Simulation summary

O-site vacancy at the (010)-plane 180° domain wall in Pca2₁ orthorhombic Hf0.5Zr0.5O2, with the tetragonal pattern reversed and the polar layers in register, which is locally Pbca, cations ordered in planes that alternate along c, at +1% biaxial strain across the polar axis, charge +2, defect at (0.25, 0.75, 0.25) of the non-polar parent's cell, 3-fold O site, one defect per 53 Å² of wall
functional: LDA on r²SCAN+rVV10 geometries
remark: not checked against measurements; uncorrected for its images' field, which can attract the wall
defect-to-DW binding energy (positive means attraction): -0.001 eV
magnitude of ΔE between the domains on either side of the wall: 0.000 eV

Al_Hf–V_O pair at the 180° domain wall lying in the (100) plane of the polar o-phase (Pca2₁) of HfO2, wall: tetragonal pattern retained and polar layers in register, charge: +1, defect positions: (0, 0, 0) and (0.25, -0.25, 0.25) in nonpolar parent cell, site: O (CN 3), wall area per complex: 51 Å²
functional: r²SCAN on r²SCAN+rVV10 geometries
remark: not checked against measurements; the wall slides freely from some places; the fixed cell favours places midway through a step; uncorrected for its images' field, which can attract the wall
defect-to-DW binding energy (positive means attraction): 0.218 eV

Sc in place of Hf at the 180° domain wall on (100) in polar orthorhombic (Pca21) Hf0.5Zr0.5O2, with the tetragonal pattern reversed and the polar layers in register, cations ordered in planes that alternate along c, charge -1, defect at (0, 0, 0) of the non-polar parent's cell, one defect per 51 Å² of wall
functional: r²SCAN on r²SCAN+rVV10 geometries
remark: not checked against measurements; uncorrected for its images' field, which can attract the wall
defect-to-DW binding energy (positive means attraction): 0.060 eV
magnitude of ΔE between the domains on either side of the wall: 0.005 eV

Al(Hf) substitutional point defect at the 180° domain wall with (010) wall plane in FE orthorhombic Pca2_1 Hf0.5Zr0.5O2, with the tetragonal pattern reversed and the polar layers in register, which is locally Pbca, cations ordered in planes that alternate along c, at +1% biaxial strain across the polar axis, charge -1, defect at (0, 0, 0) of the non-polar parent's cell, one defect per 53 Å² of wall
functional: HSE06 on r²SCAN+rVV10 geometries
remark: not checked against measurements; uncorrected for its images' field, which can attract the wall
defect-to-DW binding energy (positive means attraction): 0.001 eV
magnitude of ΔE between the domains on either side of the wall: 0.001 eV

W(Zr) substitutional point defect at the 180° domain wall with (010) wall plane in FE orthorhombic Pca2_1 ZrO2, defect of charge +2 at (0, 0, 0) in paraelectric parent coordinates, one per 54 Å² of Pbca-like wall, tetragonal pattern inverted, polar layers unshifted
functional: LDA on r²SCAN+rVV10 geometries
remark: not checked against measurements; uncorrected for its images' field, which can attract the wall
defect-to-DW binding energy (positive means attraction): -0.009 eV
magnitude of ΔE between the domains on either side of the wall: 0.002 eV

Y_Hf–V_O pair at the 180° domain wall lying in the (010) plane of the polar o-phase (Pca2₁) of Hf0.5Zr0.5O2, with the tetragonal pattern reversed and the polar layers in register, which is locally Pbca, cations ordered in planes that alternate along c, charge +1, defect at (0, 0, 0) and (0.25, -0.25, -0.25) of the non-polar parent's cell, 3-fold O site, one defect per 53 Å² of wall
functional: r²SCAN on r²SCAN+rVV10 geometries
remark: not checked against measurements; the defect partly reverses its neighbours; the defect changes its form as the wall passes; a layer can be half reversed, so the wall's places are only nominal; the defect's form is only metastable; uncorrected for its images' field, which can attract the wall
defect-to-DW binding energy (positive means attraction): -0.057 eV

Si_Al substitutional defect at the 180° DW on (10-10) in wz-AlN, zigzag IDB* under +4% biaxial strain normal to the polar axis, one defect in charge state +1 per 94 Å² of boundary
functional: PBEsol on r²SCAN+rVV10 geometries
remark: not checked against measurements; uncorrected for its images' field, which can attract the wall
defect-to-DW binding energy (positive means attraction): 0.061 eV
magnitude of ΔE between the domains on either side of the wall: 0.000 eV

K_Li at the 180° (11-20) DW in R3c-LiNbO3, Y wall, defect charge 0, fractional position (0.25, 0.25, 0.25) in the non-polar parent's rhombohedral cell, areal density one defect per 82 Å²
functional: PBEsol on r²SCAN+rVV10 geometries
remark: not checked against measurements
defect-to-DW binding energy (positive means attraction): 0.107 eV
magnitude of ΔE between the domains on either side of the wall: 0.001 eV